Within r²SCAN+SOC, the (110) surface of CdS [P42/mnm] (12.5 Å film) (remark: doubtful: it includes the strain energy of another functional's geometry) is found to have a surface energy γ of 1.2 J/m². Within r²SCAN+rVV10+SOC, the AgAu(0 0 1) surface [Pmma] (thickness t = 5.0 Å) (remark: doubtful: it includes the strain energy of another functional's geometry) is found to have a surface energy γ of 1.1 J/m². Within HSE03, the Al4GaP2Sb3(0 1 0) surface [Cm] (thickness t = 8.3 Å) (remark: doubtful: it includes the strain energy of another functional's geometry) is found to have a surface energy γ of 0.6 J/m². Within MACE-MPA-0 (machine-learned potential), the PtRhMo(1 1 0) surface [I4mm] (thickness t = 5.8 Å) is found to have a surface energy γ of 2.5 J/m². the Pt2KRbO4(0 1 0) surface [Amm2] (thickness t = 9.5 Å) was studied in TM (remark: doubtful: it includes the strain energy of another functional's geometry), where its surface energy γ equals 0.2 J/m². Within MACE-MPA-0 (machine-learned potential), the Ni3CoFe(0 0 1) surface [Cmcm] (thickness t = 5.2 Å) is found to have a surface energy γ of 2.4 J/m². Within DFT (r2SCAN), the Cr3W2V(1 1 0) surface [P4/mmm] (thickness t = 8.4 Å) is found to have a surface energy γ of 3.4 J/m². Within DFT (PBEsol), the AgLaSrSTe2(0 1 0) surface [Cmcm] (thickness t = 7.2 Å) is found to have a surface energy γ of 0.5 J/m². Within r²SCAN+rVV10, the NiRb2Sb2(1 0 0) surface [Cmcm] (thickness t = 11.0 Å) is found to have a surface energy γ of 0.4 J/m². Within DFT (r2SCAN), the In2Cu3(0001) surface [P-3m1] (thickness t = 16.1 Å) is found to have a surface energy γ of 1.1 J/m². the scheelite-type barium molybdate(0 0 1) surface [I41/a] (thickness t = 12.6 Å) was studied in MACE-MPA-0 (machine-learned potential), where its surface energy γ equals 0.4 J/m². Within r²SCAN+rVV10, the PdCoSb2(10-10) surface [P-3m1] (thickness t = 6.8 Å) is found to have a surface energy γ of 1.2 J/m².